First-principles data

Ge₅S₇ [C2/m, #12] by MACE-MPA-0 (machine-learned potential) → compression modulus 11 GPa
Al₈C₂S₇O [Cm, #8], (010) biaxial strain, ε = -1.5% by DFT-PBEsol → volume per atom 17.9 Å3/atom